Calculated properties

MEAM (force field) run on Pd (Fm-3m), -1.5% biaxial strain in the (111) plane finished: ΔE vs. the undeformed cell = 6.588 meV per atom, direction-averaged in-plane stress σip (positive for tension) = -5.034 GPa
PBEsol+DMFT run on ferroelectric LiNbO3 (R3c), +6.75% shear strain between [0001] and [11-20] finished: maximum dynamically screened moment of a d shell in the paramagnetic state = 0.017 μ_B, largest instantaneous d-shell moment m_inst = 1.363 μ_B
r²SCAN+D3(BJ) run on SbGaSe2Te (R3m, rhombohedral), at 4 GPa finished: theoretical bandgap energy = 0.00 eV
TM run on BeMnO2 (I-42d) (remark: not the ground state; doubtful) finished: directionally averaged hole effective mass (harmonic mean) = 2.659 mₑ
PET-OMAD-S (machine-learned potential) run on Mg2ZnAs2 (Ibam), +3% uniaxial strain along [001] finished: mean atomic volume = 19.6 A^3/atom
PBEsol run on Rh4NiCu (P3m1), -2.4% uniaxial strain along [0001], other dimensions held (remark: doubtful) finished: ΔE vs. the undeformed cell = 9.845 meV per atom
HSE06 run on zirconium dodecaboride (ZrB12) (Fm-3m, cubic) finished: DOS within ~0.4 eV of EF = 0.086 states/eV per atom
r²SCAN-L run on AlB2-type molybdenum diboride finished: theoretical bandgap energy = 0.00 eV [measured: band gap 0 eV (hexagonal, metallic, no gap)]
MS2 run on copper(I) azide (CuN3) (I4_1/amd, tetragonal), at 2 GPa finished: theoretical Eg (direct) = 0.910 eV [measured: CuN3 (I41/a) at ambient pressure: band gap 4.17 eV]
evGW0@r²SCAN run on MgIn2SnO6 (P-3m1) finished: theoretical Eg (direct) = 1.786 eV, median optical transition energy = 9.242 eV
MN15 run on Bi2Ge2O7 (C2/m) finished: threshold energy for strong absorption (10 per micrometer) = 6.145 eV, reflectivity at 589 nm = 9.954 %, RI at 589 nm = 1.922, extinction coefficient at 589 nm = 0.000, RI at 193 nm = 2.584, extinction coefficient at 193 nm = 0.248
PET-MAD-S 1.6 (machine-learned potential) run on CaAl2Po4 (I422) finished: enthalpy of formation = -0.64 eV atom⁻¹
MACE-MPA-0 (machine-learned potential) run on FeIr4In3 (P4/mmm, tetragonal) finished: elastic modulus C44 = 81.28 GPa, isotropic Poisson ratio (VRH) = 0.379, longitudinal sound velocity vl (polycrystalline) = 4.184 km s⁻¹, transverse elastic wave velocity in the polycrystal = 1.848 km s⁻¹, Debye temperature (elastic) = 244.7 K
PBEsol run on Ta3FePt (Cmme, orthorhombic) finished: mean atomic volume = 15.9 A^3/atom
HSE06+D3 run on thiophosphoryl fluoride (PSF3) (Pmn2_1, orthorhombic), at 8 GPa finished: conduction-band effective mass = 0.63 mₑ
r2SCAN run on Ru9Pt (P-6m2), at 2.5 GPa finished: dilatation ΔV/V = -0.748 %
MACE-MPA-0 (machine-learned potential) run on Ta5Mn2 (C2/m) finished: polycrystalline shear modulus in the Voigt-Reuss-Hill approximation = 82.68 GPa, isotropic Young's modulus in the Voigt–Reuss–Hill (VRH) scheme = 223.2 GPa, isotropic Poisson ratio (VRH) = 0.350, longitudinal sound velocity vl (polycrystalline) = 4.872 km s⁻¹, transverse elastic wave velocity in the polycrystal = 2.341 km s⁻¹, Debye temperature (elastic) = 311.3 K
evGW0@r²SCAN run on InGeS3 (C2/m, monoclinic), at 0.5 GPa finished: theoretical Eg (direct) = 2.345 eV
r²SCAN50 run on Hf3PtS2Se6 (P2/m, monoclinic), +0.5% uniaxial strain along [010] finished: theoretical Eg (direct) = 3.170 eV
CHGNet 0.3.0 (machine-learned potential) run on ZrTiTa12W2 (Fm-3), +3% uniaxial strain along [110], other dimensions held finished: ΔE vs. the undeformed cell = 11.60 meV per atom, applied uniaxial stress (σ > 0 for tension) = 6.226 GPa
PET-MAD-S 1.6 (machine-learned potential) run on Pb3Sn3Se2Te4 (C2/m, monoclinic) finished: min. optical phonon freq. at Γ (imag. as negative) = 15.72 cm-1
PBEsol run on LiFe2B2 (I4/mmm, tetragonal) finished: B0 = 185 GPa
PBEsol run on Cd3Mg2Te5 (R3m) finished: mean atomic volume = 33.9 A^3/atom
rVV10 run on Fe3Co3Pd4 (P3m1, trigonal) finished: net magnetization = 1.43 μB per atom